DFT results

compound  system  theory  remark  transition level above valence band of orthorhombic Hf0.5Zr0.5O2 (+2/+1) [eV]
O vacancy in the interfacial region of orthorhombic Hf0.5Zr0.5O2(100) on amorphous SiO2  at a depth of 1.9 Å in amorphous SiO2 from interface 1, 2-fold coordinated by Si  r2SCAN  one site in one model; a metastable level in HSE06; the defect moves or rebonds away from this site; a nearby site is lower; a lower state of another sort isn't counted; not converged with the cell's size; the same calculation in HSE06 missed its lab check  2.37